Simulation summary

PBEsol, at 300 K with vibrations predicts that PrMgPdZn<sub>3</sub> in Amm2 has a vibrationally corrected PBEsol equilibrium volume at 300 K of 18.51 Å^3/atom.
r2SCAN+rVV10 predicts that BaThTe<sub>4</sub> in Cmcm has a hyperbolic bandwidth of 1.47 eV, a C*<sub>ab</sub> of 1, a CIELAB lightness of 64, an a* value of 1, a CIE b* of 0.00 and a lowest principal plasma energy of 0.24 eV.
GW (G₀W₀@r2SCAN) gives lithium metathioborate (LiBS<sub>2</sub>) in I-42d a calculated energy gap of 4.03 eV.
r²SCAN predicts that Be<sub>2</sub>BC in R3m has a total magnetic moment per atom of 0.00 μB per atom.